First-principles data

compound & symmetry & system & theory & remark & κ$_{L}$ ∥ a (within one 100 nm grain) [W/mK] & phonon thermal conductivity in the b direction inside one 100 nm grain [W/mK] & c-axis lattice thermal conductivity of a single 100 nm grain [W/mK] \\
\hline
LiInW$_{2}$O$_{8}$ & C2/c, no. 15 & temp. 300 K & r2SCAN & - & 2.6 & 1.9 & 4.1 \\
Ga$_{4}$SnO$_{7}$ & Pmn2$_{1}$, no. 31 & temp. 600 K & r2SCAN & - & 1.4 & 1.6 & 1.6 \\
PdGaTeO$_{6}$ & C2/c, no. 15 & temp. 600 K & r2SCAN & - & 4.8 & 4.6 & 3.8 \\
SnMoO2 & P2/c & at 600 K & r2SCAN+U+rVV10 & metallic, and in good metals electrons carry most of the heat; the lattice part leaves out scattering by electrons, so may be too high & 1.9 & 3.1 & 3.4 \\
Ni$_{2}$Mn$_{3}$O$_{8}$ & C2/m, no. 12 & temp. 300 K & r2SCAN+U & - & 7.1 & 16 & 16 \\
huntite-type DyAl$_{3}$(BO$_{3}$)$_{4}$ & - & temp. 300 K & r2SCAN & - & 7.6 & 7.6 & 7.4 \\
MgAl2Se2S2 & R-3m & at 300 K & r2SCAN+rVV10 & - & 12 & 12 & 0.93 \\
SiSe$_{2}$ & I$\bar{4}$2d, no. 122 & temp. 300 K & r2SCAN+rVV10 & - & 4.4 & 4.4 & 4.9 \\